Computed values

## Mg3Zn4S2Se5 [R3m], As substituting for S (next to 4 Zn), 1 in 6
PET-OMat-S (machine-learned potential) results
ΔE_sub: 1.82 eV

## AgInSn2 [P4/mmm]
DFT (PBEsol) results
remark: without LO-TO splitting
ω_max(Γ): 112 cm^-1

## BaTlO6I [P312], O_i[0], 27-atom cell, from the pure elements
hybrid DFT (HSE06) results
formation enthalpy: 1.71 eV

## stannite Cu2ZnSnSe4, Re dopant on a Sn site, on 1 of 5 sublattice sites
DFT (PBEsol) results
ΔE_sub: 2.63 eV

## MgZr6Sn [P-6m2], Sc_Zr (site 1 of 2), 1 in 18
N12 results
density of states within about 0.4 eV of the Fermi energy: 1.003 states/eV per atom

## rhombohedral vanadium trioxide(10-11), 4.0 Å film
HISS results
net magnetic moment μ: 0.40 μ_B/atom

## Y3RhGa3Sn2, (10-10) film, about 12 Å thick (on the ordered crystal's own axes)
DFT (PBEsol) results
length of lattice vector a: 4.279 Å
lattice parameter b: 7.156 Å
mean nearest-neighbor separation: 2.740 Å
thickness excluding van der Waals radii: 10.68 Å

## CdHg2ZnS4(11-20) [P3m1], 8.1 Å film
HSEsol results
ionization potential (IP): 6.44 eV

## EuCd2Sb2 [P-3m1]
DFT (PBEsol) results
remark: doubtful
density of states within about 0.2 eV of the Fermi energy: 0.514 states/eV per atom

## Sc5Ge2Te2 [Cmce], Si_Ge, 1 in 8
DFT (LDA) results
remark: doubtful: it includes the strain energy of another functional's geometry
ΔE_sub: 0.11 eV

## AuCu3Zn4 [P4/mmm], Sn substituting for Zn, 1 in 16
DFT (r2SCAN) results
ΔE_sub: 0.96 eV

## Zr7C2N5 [P-1], V_Zr[0] (next to 6 N), 28-atom cell, from the pure elements
r2SCAN+D3(BJ)-ATM results
remark: doubtful: it includes the strain energy of another functional's geometry
formation enthalpy: 3.40 eV

## boron nitride (BN) [P-6m2], V_N[0] (site 1 of 2), 48-atom cell
TM results
M_tot per cell: 1 μB
maximum site-projected spin moment: 0.099 μB

## Y6In2N(111) [Fm-3m], 22.1 Å film
PET-OMat-S (machine-learned potential) results
γ_surf: 0.88 J m⁻²

## CaCuAs [P6_3/mmc], Te_As, 1 in 8
DFT (r2SCAN) results
ΔE_sub: 0.86 eV

## Au7Ag2 [P-31m], Zn_Au (next to 6 Ag and 6 Au), 1 in 21
SevenNet-l3i5 (machine-learned potential) results
ΔE_sub: -0.26 eV

## PuB2C [R-3m], V_B[0], 24-atom cell, from the pure elements
DFT (PBEsol) results
formation enthalpy: 3.17 eV

## Sr4O3 [P-43m]
N12 results
average volume per atom: 25.9 A^3/atom

## MnAl5 [P-62m], (10-10) surface, 8.1 Å film
DFT (LDA) results
work function: 3.90 eV

## fluorite plutonia, O_i[0], 24-atom cell
TM results
remark: doubtful
density of states within about 0.4 eV of the Fermi energy: 0.710 states/eV per atom
spin polarization near the Fermi level: 100 %

## LaIr2GaGe(100) [P4/nmm], 8.4 Å film
hybrid DFT (HSE06) results
theoretical energy band gap: 0.00 eV

## Cu4Zn3Al2(10-10) [P-3m1], 14.3 Å film
DFT (PBEsol) results
remark: doubtful: the cells may differ in a second way, such as a distortion that only some of them made, so their differences needn't come from the stated change
γ_surf: 1.26 J m⁻²

## ScRuCoP2(100) [I-4m2], 7.6 Å film
MS0 results
density of states within about 0.2 eV of the Fermi energy: 0.570 states/eV per atom

## ZnIn2SnN4 [Pmm2]
GAM results
average volume per atom: 15.6 A^3/atom

## La5P4Sb [C2/m], V_La[0] (next to 5 P and 1 Sb), 30-atom cell, from the pure elements
MS-PBEl results
remark: doubtful: it includes the strain energy of another functional's geometry
formation enthalpy: 6.84 eV

## Al2SiSe [I-42d]
hybrid DFT (HSE06) results
elastic stiffness constant C44: 44.91 GPa
isotropic Poisson ratio (VRH): 0.269
longitudinal wave velocity of the polycrystalline aggregate: 6.293 km/s
vt (polycrystal): 3.539 km/s
Debye temperature from elastic constants: 410.1 K

## infinite-layer CaCuO2, Co_Cu, 1 in 8
DFT (PBEsol) results
density of states within about 0.4 eV of the Fermi energy: 0.293 states/eV per atom
spin polarization near the Fermi level: -42.13 %
M_tot per cell: 2.488 μB
maximum site-projected spin moment: 1.767 μB

## La2Pt3NiIn2(11-20) [P3m1], 11.4 Å film
DFT (PBEsol) results
density of states within about 0.2 eV of the Fermi energy: 0.481 states/eV per atom

## Ca4LaSe5 [I4/mmm]
SOGGA results
density of states within about 0.2 eV of the Fermi energy: 0.168 states/eV per atom

## Ti2RhN(11-20) [R-3m], 7.3 Å film
hybrid DFT (HSE06) results
remark: doubtful: it includes the strain energy of another functional's geometry
γ_surf: 2.34 J m⁻²

## Hf2ZrNi [Pnma]
PET-OMat-S (machine-learned potential) results
min. optical phonon freq. at Γ (imag. as negative): 53.83 cm^-1

## BaMgBiH [P3m1], V_Bi[0], 32-atom cell
DFT (PBEsol) results
maximum site-projected spin moment: 0.020 μB